Computed values

We ran PBEsol on F substituting for O (site 1 of 2) in Pb2TiRuO6 in I4/m (16.7% F) and found that its cell length a is 5.689 Å, its unit cell dimension c is 7.870 Å, its ⟨d⟩ from the doped site to its 2 NNs is 2.217 Å and its change in average atomic volume is 5.423 %. We ran PBEsol on InGa<sub>4</sub>Al<sub>3</sub>As<sub>8</sub> (indium gallium aluminum arsenide) in No. 6 and found that its electron effective mass is 0.05 m_e. We ran PBE on CdZnAl<sub>4</sub>O<sub>8</sub> (cadmium zinc aluminum oxide) in No. 12 and found that its average distance between Al and its 4 nearest neighbours is 1.894 Å. When SnGeSi<sub>4</sub> in No. 44 is calculated with PBEsol, the shear modulus (VRH average) is 49.60 GPa and the Young's modulus (Voigt–Reuss–Hill average) is 122.7 GPa. We ran PBE+D3(BJ) on H<sub>i</sub><sup>×</sup> in InGaAlN<sub>3</sub> (indium gallium aluminum nitride) in No. 156 (simulation box of 24 atoms) and found that its computed largest gap near E<sub>F</sub> is 0.678 eV and its computed E<sub>LUMO</sub> − E<sub>HOMO</sub> is 0.000 eV. We ran PBEsol on Cd3SSeTe in Imm2 (remark: doubtful: it includes the strain energy of another functional's geometry) and found that its formation energy per atom is -0.48 eV atom⁻¹. We ran WC on a thin (100)-oriented layer of TaMoGe₂Si₂ (≈8-Å-thick layer with the outermost Ge substituted by Ti, indices in the ordered crystal's lattice basis) and found that its electronic density of states near the Fermi level (within about 0.2 eV) is 0.672 states/eV per atom. We ran PBEsol on the (11-20) facet of MgInAlO<sub>4</sub> (magnesium indium aluminum oxide) in No. 160 (film thickness 4.9 Å) and found that its ⟨d<sub>NN</sub>⟩ is 1.901 Å, its film thickness measured between the outermost atomic centers is 3.494 Å and its shortest nearest-neighbor distance is 1.781 Å.